First-principles data

SnClF in P4/nmm by r2SCAN+rVV10 with independent particles and HSE06's gap -> electronic contribution to the relative permittivity at the independent-particle level 4.88, Abbe number (ν_d) 18.2, variation of the optical absorption onset with polarisation 0.01 eV, α(589 nm) 0.00 per μm
LiSr2TcO6 in No. 87 by r2SCAN with independent particles and HSE06's gap -> electronic contribution to the relative permittivity at the independent-particle level 6.15, variation of the optical absorption onset with polarisation 0.11 eV, maximum theoretical power conversion efficiency (PCE) of a solar absorber layer 500 nm thick 10.6 %, α(589 nm) 0.00 per μm
ZnSb2Br2 in No. 166 by r2SCAN with independent particles and rev-vdW-DF2's gap -> electronic contribution to the relative permittivity at the independent-particle level 9.91, variation of the optical absorption onset with polarisation 0.33 eV
cotunnite-type SnCl2 in Pnma by r2SCAN+rVV10 with independent particles and HSE06's gap -> electronic contribution to the relative permittivity at the independent-particle level 4.84, Abbe number (ν_d) 17.6, variation of the optical absorption onset with polarisation 0.25 eV, maximum theoretical power conversion efficiency (PCE) of a solar absorber layer 500 nm thick 0.0 %, α(589 nm) 0.00 per μm
Ba2CaSeO6 in No. 225 by r2SCAN with independent particles and G0W0's gap -> electronic contribution to the relative permittivity at the independent-particle level 3.54, Abbe number (ν_d) 56.4, variation of the optical absorption onset with polarisation 0.00 eV, α(285 nm) 0.00 per μm
HgCd3Se4 in No. 12, gap: HSE06, wavelength: 589, thickness: 500 by r2SCAN+rVV10 with independent particles and HSE06's gap -> electronic contribution to the relative permittivity at the independent-particle level 7.73
K3Nb3O6(BO3)2 in No. 157 by r2SCAN with independent particles and HSE06's gap -> electronic contribution to the relative permittivity at the independent-particle level 3.88, Abbe number (ν_d) 23.4, variation of the optical absorption onset with polarisation 0.02 eV, α(589 nm) 0.00 per μm
K2NiC2 in No. 164 by r2SCAN+rVV10 with independent particles and HSE06's gap -> electronic contribution to the relative permittivity at the independent-particle level 9.85, variation of the optical absorption onset with polarisation 0.18 eV, maximum theoretical power conversion efficiency (PCE) of a solar absorber layer 500 nm thick 32.7 %, α(589 nm) 30.63 per μm
NaNbOF4 in No. 9 by r2SCAN+rVV10 with independent particles and HSE06's gap -> electronic contribution to the relative permittivity at the independent-particle level 2.55, Abbe number (ν_d) 40.0, variation of the optical absorption onset with polarisation 0.36 eV, maximum theoretical power conversion efficiency (PCE) of a solar absorber layer 500 nm thick 0.0 %, α(589 nm) 0.00 per μm
KReP2 in No. 194 by r2SCAN+rVV10 with independent particles and G0W0's gap -> electronic contribution to the relative permittivity at the independent-particle level 12.33, variation of the optical absorption onset with polarisation 1.25 eV, maximum theoretical power conversion efficiency (PCE) of a solar absorber layer 500 nm thick 29.8 %, α(1064 nm) 0.00 per μm
Ba2ThS6 in P42/nmc by r2SCAN+rVV10 with independent particles and HSE06's gap -> electronic contribution to the relative permittivity at the independent-particle level 5.38, variation of the optical absorption onset with polarisation 0.32 eV, maximum theoretical power conversion efficiency (PCE) of a solar absorber layer 500 nm thick 6.7 %, α(589 nm) 0.00 per μm
Ca3AsCl3 in No. 221 by r2SCAN with independent particles and HSE06's gap -> electronic contribution to the relative permittivity at the independent-particle level 4.10, Abbe number (ν_d) 7.6, variation of the optical absorption onset with polarisation 0.00 eV, maximum theoretical power conversion efficiency (PCE) of a solar absorber layer 500 nm thick 7.6 %, α(589 nm) 0.00 per μm
La2SnBr2 in R-3m by r2SCAN with independent particles and rev-vdW-DF2's gap -> electronic contribution to the relative permittivity at the independent-particle level 16.51, variation of the optical absorption onset with polarisation 0.58 eV
AgSiAs in R3m by r2SCAN with independent particles and r2SCAN's gap -> electronic contribution to the relative permittivity at the independent-particle level 11.63, variation of the optical absorption onset with polarisation 0.03 eV
BaPdS2 in No. 63 by r2SCAN+rVV10 with independent particles and r2SCAN+rVV10's gap -> electronic contribution to the relative permittivity at the independent-particle level 8.23, variation of the optical absorption onset with polarisation 0.26 eV
1T-zirconium disulfide by r2SCAN with independent particles and r2SCAN's gap -> electronic contribution to the relative permittivity at the independent-particle level 8.47, variation of the optical absorption onset with polarisation 0.01 eV [experiment: electronic permittivity 9.23 (in the basal plane, infrared reflectivity)]
SnF3 in No. 225 by r2SCAN with independent particles and HSE06's gap -> electronic contribution to the relative permittivity at the independent-particle level 2.39, Abbe number (ν_d) 19.6, variation of the optical absorption onset with polarisation 0.00 eV, α(589 nm) 0.00 per μm
Hg4SbF5 in No. 5 by r2SCAN+rVV10 with independent particles and HSE06's gap -> electronic contribution to the relative permittivity at the independent-particle level 7.89, variation of the optical absorption onset with polarisation 1.32 eV, maximum theoretical power conversion efficiency (PCE) of a solar absorber layer 500 nm thick 31.6 %, α(589 nm) 21.26 per μm
Al2WO6 in No. 162 by r2SCAN+rVV10 with independent particles and G0W0's gap -> electronic contribution to the relative permittivity at the independent-particle level 4.72
In2Sn17 in No. 1 by r2SCAN+rVV10 with independent particles and HSE06's gap -> electronic contribution to the relative permittivity at the independent-particle level 19.31, variation of the optical absorption onset with polarisation 0.05 eV, maximum theoretical power conversion efficiency (PCE) of a solar absorber layer 30 nm thick 20.4 %, α(589 nm) 56.28 per μm
lead sesquioxide in No. 148 by r2SCAN with independent particles and r2SCAN's gap -> electronic contribution to the relative permittivity at the independent-particle level 5.64, variation of the optical absorption onset with polarisation 0.09 eV
BaHgTe2 in No. 141 by r2SCAN+rVV10 with independent particles and HSE06's gap -> electronic contribution to the relative permittivity at the independent-particle level 7.96, variation of the optical absorption onset with polarisation 0.06 eV, maximum theoretical power conversion efficiency (PCE) of a solar absorber layer 500 nm thick 18.4 %, α(589 nm) 2.42 per μm
CsRbBr6 in R-3m by r2SCAN with independent particles and HSE06's gap -> electronic contribution to the relative permittivity at the independent-particle level 4.06, variation of the optical absorption onset with polarisation 0.01 eV, maximum theoretical power conversion efficiency (PCE) of a solar absorber layer 500 nm thick 2.0 %, α(589 nm) 0.00 per μm
BaCaSi in No. 129 by r2SCAN with independent particles and r2SCAN's gap -> electronic contribution to the relative permittivity at the independent-particle level 16.39, variation of the optical absorption onset with polarisation 0.93 eV
B4P4N4Se3 in No. 143 by r2SCAN with independent particles and HSE06's gap -> electronic contribution to the relative permittivity at the independent-particle level 3.54, Abbe number (ν_d) 16.4, variation of the optical absorption onset with polarisation 0.27 eV, maximum theoretical power conversion efficiency (PCE) of a solar absorber layer 500 nm thick 2.5 %, α(589 nm) 0.00 per μm
Sr2SiAs2F2 in No. 115 by r2SCAN+rVV10 with independent particles and r2SCAN+rVV10's gap -> electronic contribution to the relative permittivity at the independent-particle level 8.29
CaTiN2 in No. 59 by r2SCAN+rVV10 with independent particles and HSE06's gap -> electronic contribution to the relative permittivity at the independent-particle level 6.98, variation of the optical absorption onset with polarisation 1.53 eV, maximum theoretical power conversion efficiency (PCE) of a solar absorber layer 500 nm thick 25.4 %, α(589 nm) 8.42 per μm
Ca2Cd2P2Te in No. 166 by r2SCAN+rVV10 with independent particles and r2SCAN+rVV10's gap -> electronic contribution to the relative permittivity at the independent-particle level 8.94, variation of the optical absorption onset with polarisation 0.11 eV
Ca2ZnN2 in No. 139 by an independent-particle absorption spectrum (r2SCAN+rVV10, shifted to HSE06's gap) -> electronic contribution to the relative permittivity at the independent-particle level 5.68, long-wavelength birefringence in the independent-particle approximation 0.492, independent-particle refractive index in the long-wavelength limit 2.38, variation of the optical absorption onset with polarisation 0.04 eV, calculated offset of the absorption edge above E_g 0.98 eV
Y4CdBr12 in No. 12 by r2SCAN+rVV10 with independent particles and HSE06's gap -> electronic contribution to the relative permittivity at the independent-particle level 3.93, variation of the optical absorption onset with polarisation 2.22 eV, maximum theoretical power conversion efficiency (PCE) of a solar absorber layer 500 nm thick 18.6 %, α(589 nm) 8.55 per μm
BiSBr in Pnma by r2SCAN+rVV10 with independent particles and r2SCAN+rVV10's gap -> electronic contribution to the relative permittivity at the independent-particle level 8.78, variation of the optical absorption onset with polarisation 0.27 eV
NaSnP in No. 186 by an independent-particle absorption spectrum (r2SCAN, shifted to HSE06's gap) -> electronic contribution to the relative permittivity at the independent-particle level 9.43, calculated offset of the absorption edge above E_g 0.85 eV